Simulation summary

With DFT-r2SCAN, we obtain for LiAg2F6 (P321) a maximum local magnetic moment of 0.45 μB, a magnetisation μ0M of 0.00 T and a ferromagnetic stabilization energy relative to the lowest competing magnetic order of -16 meV per magnetic atom.

Calculations on Nb10V14GaSn7H2 (Cmmm) with DFT-r2SCAN yield a maximum local magnetic moment of 1.68 μB, a magnetisation μ0M of 0.00 T and an unsigned degree of spin polarisation at EF of 0.00 %.

Calculations on BO₆Sn₂V (P1) with r2SCAN+rVV10 yield a maximum local magnetic moment of 1.33 μB, a magnetisation μ0M of 0.00 T and a ferromagnetic stabilization energy relative to the lowest competing magnetic order of -1 meV per magnetic atom.

Calculations on the nickel hafnium oxide Ni₃HfO₅ (P2₁/c) with r2SCAN+U yield a maximum local magnetic moment of 1.68 μB and a ferromagnetic stabilization energy relative to the lowest competing magnetic order of -73 meV per magnetic atom.

In experiments on Fe0.8Rh0.2 (alloy), the saturation moment per atom is 2.42 μB. With DFT-r2SCAN, we obtain for the Fe-Rh compound Fe₄Rh (I4/m) a maximum local magnetic moment of 2.96 μB, a magnetisation μ0M of 2.29 T, an unsigned degree of spin polarisation at EF of 40 % and a ferromagnetic stabilization energy relative to the lowest competing magnetic order of 150 meV per magnetic atom.

With r2SCAN+U, we obtain for the manganese iron fluoride MnFeF₆ (C2/c) a maximum local magnetic moment of 4.07 μB and a ferromagnetic stabilization energy relative to the lowest competing magnetic order of -52.3 meV per magnetic atom.

With DFT-r2SCAN, we obtain for the Fe-Co-Zn compound Fe₃Co₃Zn₂ (R3̄m) a maximum local magnetic moment of 2.99 μB, a magnetisation μ0M of 1.67 T, an unsigned degree of spin polarisation at EF of 45 % and a ferromagnetic stabilization energy relative to the lowest competing magnetic order of 142.6 meV per magnetic atom.

Calculations on the nickel tin oxide Ni₃SnO₅ (C2) with r2SCAN+U+rVV10 yield a maximum local magnetic moment of 1.67 μB, a magnetisation μ0M of 0.00 T and a ferromagnetic stabilization energy relative to the lowest competing magnetic order of -42 meV per magnetic atom.